Q: What does HSE06 on r2SCAN geometries give for a Zn atom (bonded to 4 O; 2.97 Å from the defect) at an O vacancy holding two H (charge 0; as two H on metals; the missing O was bonded to 1 In and 2 Zn; nearest metals Zn at 2.0 Å, In at 2.1 Å, Zn at 2.3 Å, In at 3.4 Å and In at 3.4 Å) in a-InZnO (In:Zn = 2:1) (remark: such values missed their lab check; a learned potential made the glass)?
A: The ⁶⁷Zn quadrupolar coupling constant C_Q is 22.1 MHz.

Task: estimate the HSE06 on r2SCAN geometries result for a Zn atom (bonded to 3 O; to 4 O without the defect; 2.59 Å from the defect) at an O vacancy (charge 0; the missing O was bonded to 2 In, 1 Ga and 1 Zn; nearest metals In at 1.7 Å, In at 1.9 Å, Zn at 2.6 Å, Ga at 3.2 Å and Ga at 3.3 Å) in amorphous In-Ga-Zn-O (In:Ga:Zn = 5:1:3) (remark: such values missed their lab check; a learned potential made the glass).
Answer: ⁶⁷Zn quadrupolar coupling constant C_Q 57.3 MHz

Task: estimate the r2SCAN result for a Zn atom (bonded to 4 O; 3.73 Å from the defect) at an O vacancy holding one H (charge -1; as H on metal; the missing O was bonded to 2 Ga and 2 Zn; nearest metals Ga at 1.1 Å, Ga at 1.7 Å, Zn at 2.3 Å, Zn at 2.4 Å and Zn at 3.5 Å) in amorphous Ga-Zn oxide (Ga:Zn = 1:1) (remark: such values missed their lab check; a learned potential made the glass; metals trap two of the electrons).
Answer: ⁶⁷Zn quadrupolar coupling constant C_Q -14.9 MHz and EFG asymmetry parameter η 0.83

Q: What does r2SCAN give for a Zn atom (neighbours O at 1.93, 1.93, 1.95 and 2.07 Å; nearest metal Zn at 2.71 Å; 2.78 Å from the defect) at interstitial H (charge +1; as a hydroxyl; nearest metals In at 2.7 Å, In at 2.8 Å, Zn at 2.8 Å, Zn at 2.8 Å and Ga at 3.1 Å) in amorphous In-Ga-Zn-O (In:Ga:Zn = 2:1:3) (remark: such values missed their lab check; a learned potential made the glass; includes a lasting rearrangement of the glass; the sign means little, as η is near 1)?
A: The ⁶⁷Zn quadrupolar coupling constant C_Q is -10.9 MHz and the EFG asymmetry parameter η is 0.89.

Q: What does HSE06 on r2SCAN geometries give for a Zn atom (bonded to 3 O; to 4 O without the defect; 1.77 Å from the defect) at an O vacancy with one H 3.0 Å away (charge -1; as H on metal; the missing O was bonded to 2 Ga and 1 Zn; the metals nearest to the vacant site are Zn at 1.8 Å, In at 2.0 Å, In at 2.5 Å, Ga at 3.3 Å and Ga at 3.5 Å) in amorphous In-Ga-Zn-O (In:Ga:Zn = 2:3:1) (remark: such values missed their lab check; a learned potential made the glass; metals trap two of the electrons, and in HSE06 such forms are almost never as stable as charge +1; includes a lasting rearrangement of the glass)?
A: The ⁶⁷Zn quadrupolar coupling constant C_Q is 25.0 MHz.

Task: estimate the HSE06 on r2SCAN geometries result for a Zn atom (neighbours O at 1.92, 1.94, 1.98 and 2.00 Å; nearest metal Zn at 2.88 Å; 2.71 Å from the defect) at interstitial H (charge +1; as a hydroxyl; nearest metals Zn at 2.3 Å, Zn at 2.5 Å, Zn at 2.5 Å, In at 2.6 Å and Zn at 2.7 Å) in a-InZnO (In:Zn = 1:2) (remark: such values missed their lab check; a learned potential made the glass).
Answer: ⁶⁷Zn quadrupolar coupling constant C_Q 21.6 MHz and EFG asymmetry parameter η 0.78

Q: What does HSE06 on r2SCAN geometries give for a Zn atom (bonded to 4 O; 3.99 Å from the defect) (the higher in coupling of 2 such) at interstitial H (charge -1; as H on metal; nearest metals Ga at 1.6 Å, In at 2.2 Å, Zn at 2.6 Å, Zn at 2.7 Å and Ga at 3.6 Å) in amorphous In-Ga-Zn-O (In:Ga:Zn = 1:1:2) (remark: such values missed their lab check; a learned potential made the glass; usually not the lowest form at this charge; includes a lasting rearrangement of the glass; the sign means little, as η is near 1)?
A: The ⁶⁷Zn quadrupolar coupling constant C_Q is -16.2 MHz.

Q: What does r2SCAN give for a Zn atom (bonded to 4 O at 1.92 to 2.08 Å) (the higher in coupling of 2 such) in amorphous Ga-Zn oxide (Ga:Zn = 1:5) (defect-free, quenched sample 4) (remark: such values missed their lab check; a learned potential made the glass)?
A: The ⁶⁷Zn quadrupolar coupling constant C_Q is 25.5 MHz and the EFG asymmetry parameter η is 0.56.

Task: estimate the LAK on r2SCAN geometries result for a Zn atom (bonded to 4 O; 2.29 Å from the defect) at an O vacancy holding two H (charge 0; as two H on metals; the missing O was bonded to 4 Zn; nearest metals Zn at 1.9 Å, Zn at 1.9 Å, Zn at 2.3 Å, Zn at 2.4 Å and Zn at 3.1 Å) in a-InZnO (In:Zn = 1:5) (remark: such values missed their lab check; a learned potential made the glass; the sign means little, as η is near 1).
Answer: ⁶⁷Zn quadrupolar coupling constant C_Q -26.1 MHz

Task: estimate the r2SCAN result for a Zn atom (bonded to 5 O at 1.97 to 2.40 Å) in amorphous In-Ga-Zn-O (In:Ga:Zn = 1:3:6) (pristine, quenched model 5) (remark: such values missed their lab check; a learned potential made the glass).
Answer: ⁶⁷Zn quadrupolar coupling constant C_Q 12.2 MHz and EFG asymmetry parameter η 0.36

Task: estimate the LAK on r2SCAN geometries result for a Zn atom (bonded to 4 O; 3.12 Å from the defect) at an O vacancy holding one H (charge -1; as H on metal; the missing O was bonded to 1 In and 3 Zn; nearest metals Zn at 1.5 Å, Zn at 1.9 Å, In at 2.2 Å, Zn at 2.7 Å and Zn at 2.9 Å) in a-InZnO (In:Zn = 1:3) (remark: such values missed their lab check; a learned potential made the glass; it may ionize in a larger cell; metals trap two of the electrons, and in HSE06 such forms are almost never as stable as charge +1).
Answer: ⁶⁷Zn quadrupolar coupling constant C_Q -15.6 MHz

Task: estimate the LAK on r2SCAN geometries result for a Zn atom (bonded to 4 O; 3.30 Å from the defect) at interstitial H (charge -1; as H on metal; nearest metals Ga at 1.6 Å, In at 2.6 Å, Ga at 2.7 Å, Zn at 2.7 Å and Ga at 2.8 Å) in amorphous In-Ga-Zn oxide (In:Ga:Zn = 2:1:1) (remark: such values missed their lab check; a learned potential made the glass; usually not the lowest form at this charge).
Answer: ⁶⁷Zn quadrupolar coupling constant C_Q 14.6 MHz